Calculated properties

bare (101̄0)-oriented wurtzite ZnO substrate, reaction SiH3* → SiH2* + H* (further dissociation; following SiH3(NiPr2) → SiH3* + NiPr2*; the grafted Si is bonded to one O of the surface), 1.34 nm² supercell / transition-state theory on rev-vdW-DF2//r2SCAN+rVV10 (remark: not checked against measurements) / lg(k/s⁻¹) at 100 °C 7.0 / lg(k/s⁻¹) at 200 °C 8.0 / lg(k/s⁻¹) at 300 °C 8.7 / lg(k/s⁻¹) at 400 °C 9.1
Ta(110) with 0.8×10¹⁴ Cl/cm² on its terrace, etch step *TaCl + *Cl → TaCl2(g) (the Ta is an adatom, and takes Cl from the terrace), 1.23 nm² supercell / transition-state theory on r2SCAN+rVV10 (remark: not checked against measurements; a higher saddle may lie on the way; the products lie above the transition state) / log10[k(25 °C)/s⁻¹] for crossing the barrier 7.2 / log10[k(250 °C)/s⁻¹] for crossing the barrier 9.5 / log10[k(600 °C)/s⁻¹] for crossing the barrier 10.7
β-Si₃N₄(0001) substrate with reactive-site densities of 6.0 NH₂/nm² and 6.0 NH/nm², reaction N-SiH2(NEt2)* + NH2 → N-SiH2(NH2)* + NEt2 (ligand's substitution by a radical; following N-H* + SiH2(NEt2)2 → N-SiH2(NEt2)* + HNEt2; the grafted Si is bonded to one NH of the surface), 1.50 nm² supercell / transition-state theory on HSE06-D3(BJ)//r2SCAN+rVV10 (remark: not checked against measurements) / log₁₀ of the first-order rate constant for crossing the barrier from the start of the path, in s⁻¹, at 300 °C 8.7 / log₁₀ of the first-order rate constant for crossing the barrier from the start of the path, in s⁻¹, at 400 °C 9.0
Ge(001) 2×1 surface without co-adsorbates, reaction CH3* + H* → CH4(g) (recombinative desorption) at facing atoms of two dimer rows (Ge-CH3 and Sn-H), 2.56 nm² supercell / transition-state theory on r2SCAN+rVV10 (remark: this method missed its lab check on barriers) / lg(k/s⁻¹) at 300 °C -2.7 / lg(k/s⁻¹) at 400 °C -0.4 / lg(k/s⁻¹) at 500 °C 1.4
hydroxylated beta-Ga₂O₃ (010) surface with 5.8 terminal and 5.8 bridging OH groups per square nanometre, reaction O-SnMe3* + H2O → O-SnMe2(OH)* + CH4 (co-reactant's ligand exchange; following O-H* + SnMe4 → O-SnMe3* + CH4; the grafted Sn is bonded to one O of the surface), 1.37 nm² supercell / transition-state theory on HSE06-D3(BJ)//r2SCAN+rVV10 (remark: r2SCAN+rVV10 missed its lab check on barriers) / log k (base 10, s⁻¹) referenced to the adsorbed state, T = 300 °C 0.4 / log k (base 10, s⁻¹) referenced to the adsorbed state, T = 400 °C 2.1
GaN(10-10), with one NH2 on each top Ga and one H on each top N, reaction N-H* + GaCl3 → N-GaCl2* + HCl (first ligand exchange), 0.99 nm² cell / transition-state theory on RPBE//r2SCAN+rVV10 (remark: r2SCAN+rVV10 missed its lab check on barriers) / decadic logarithm of the unimolecular rate constant (s⁻¹) for reaction of the adsorbed complex at 100 °C 5.0 / decadic logarithm of the unimolecular rate constant (s⁻¹) for reaction of the adsorbed complex at 200 °C 6.5 / decadic logarithm of the unimolecular rate constant (s⁻¹) for reaction of the adsorbed complex at 300 °C 7.5 / decadic logarithm of the unimolecular rate constant (s⁻¹) for reaction of the adsorbed complex at 400 °C 8.1
amorphous Si₂N₂O surface with 1.7 NH₂/nm², 3.4 OH/nm² and 3.4 NH/nm², etch step (*NH)2(*O)Si(OH) + HCl(g) → (*NH)2(*O)SiCl + H2O(g) (HCl replacing OH), attack on the 1.62 Å bond of the Si with pre-reaction bonds to O (1.62, 1.66 Å) and N (1.70, 1.73 Å), in a cell of 1.18 nm² / transition-state theory on rev-vdW-DF2//r2SCAN+rVV10 (remark: r2SCAN+rVV10 missed its lab check on barriers; a proton is already shared or passed in the adsorbed state; its edge-sharing tetrahedra may be unusually reactive; one patch of a glass that a learned potential made; one site of one small amorphous model; the surface is metastable, as it has a lower form) / decadic logarithm of the barrier-crossing rate constant in s⁻¹ from the adsorbed state at 25 °C -14.2 / decadic logarithm of the barrier-crossing rate constant in s⁻¹ from the adsorbed state at 250 °C -2.5 / decadic logarithm of the barrier-crossing rate constant in s⁻¹ from the adsorbed state at 600 °C 3.8
hydroxylated α-Al2O3(0001), with 15.3 bridging OH per nm², reaction (O)2AlMe* + H2O → (O)2Al(OH)* + CH4 (co-reactant's ligand exchange; following O-H* + AlMe3 → O-AlMe2* + CH4 and then O-H* + O-AlMe2* → (O)2AlMe* + CH4; the grafted Al is bonded to two O and one OH of the surface), 1.37 nm² cell / transition-state theory on r2SCAN+rVV10 (remark: this method missed its lab check on barriers) / log k (base 10, s⁻¹) referenced to the adsorbed state, T = 300 °C 3.0 / log k (base 10, s⁻¹) referenced to the adsorbed state, T = 400 °C 4.4
4H-SiC(0001):H, one H atom per outermost Si, reaction Si-H* + SiH3(NiPr2) → Si-SiH3* + HNiPr2 (ligand exchange on a hydrogen-ended surface), cell area 0.98 nm² / transition-state theory on HSE06-D3(BJ)//r2SCAN+rVV10 with a ωB97M-V cluster correction (remark: not checked against measurements; a lower path may exist; on the hexagonally stacked one of this polytype's two terraces; this method's largest rise lies between other states) / decadic logarithm of the unimolecular rate constant (s⁻¹) for reaction of the adsorbed complex at 100 °C -17.1 / decadic logarithm of the unimolecular rate constant (s⁻¹) for reaction of the adsorbed complex at 200 °C -11.0 / decadic logarithm of the unimolecular rate constant (s⁻¹) for reaction of the adsorbed complex at 300 °C -6.9 / decadic logarithm of the unimolecular rate constant (s⁻¹) for reaction of the adsorbed complex at 400 °C -4.1
hydrogen-passivated Si₀.₅Ge₀.₅(100)-2×1 surface with a single H bonded to every dimer atom, etch step (*Ge)(*Si)GeF2 + HF(g) + H2O(g) → (*Si)GeF3 + *GeH + H2O(g) (HF breaking the Ge-Ge back bond, with H2O as the proton's relay; once the site has reacted with 1 HF), the Ge atom with initial neighbours F 1.75 Å, F 1.77 Å, Si 2.39 Å, Ge 2.42 Å, cleaving its 2.42 Å bond, 1.22 nm² slab cell / transition-state theory on rev-vdW-DF2//r2SCAN+rVV10 (remark: r2SCAN+rVV10 missed its lab check on barriers; one random arrangement of the alloy) / decadic logarithm of the barrier-crossing rate constant in s⁻¹ from the adsorbed state at 25 °C -15.3 / decadic logarithm of the barrier-crossing rate constant in s⁻¹ from the adsorbed state at 250 °C -3.7 / decadic logarithm of the barrier-crossing rate constant in s⁻¹ from the adsorbed state at 600 °C 2.5
diamond(111) otherwise covered with H, reaction PH2* → PH* + H* (decomposition of an adsorbed fragment; the group's H moves to a surface C atom that is two bonds from its site) at two neighbouring top atoms (C-PH2 and bare C), cell area 0.88 nm² / transition-state theory on HSE06-D3(BJ)//r2SCAN+rVV10 with a CCSD(T) cluster correction (remark: r2SCAN+rVV10 missed its lab check on barriers) / log₁₀[k(700 °C)/s⁻¹] for the barrier-crossing step 10.9 / log₁₀[k(900 °C)/s⁻¹] for the barrier-crossing step 11.2 / log₁₀[k(1100 °C)/s⁻¹] for the barrier-crossing step 11.5
Ge(001) 2×1 surface without co-adsorbates, reaction SH* → S* + H* (decomposition of an adsorbed fragment; the group's H moves to a surface Ge atom that is two bonds from its site, and its S atom bonds to a surface Ge atom that is bonded to its site) at the two atoms of one dimer (Ge-SH and Ge-H), 2.56 nm² supercell / transition-state theory on rev-vdW-DF2//r2SCAN+rVV10 (remark: r2SCAN+rVV10 missed its lab check on barriers; may be too high, as neighbouring dimers tilt alike at a saddle; this method's largest rise lies between other states) / lg(k/s⁻¹) at 300 °C 3.0 / lg(k/s⁻¹) at 400 °C 4.4 / lg(k/s⁻¹) at 500 °C 5.4